Q: What does OFR2 give for tetragonal intermetallic CoPtNi3Al5 in I4/mmm (remark: doubtful: it includes the strain energy of another functional's geometry)?
A: The relative energy vs. the P4mm ordering with 18% heteroatomic pairs is 5.258 meV/atom.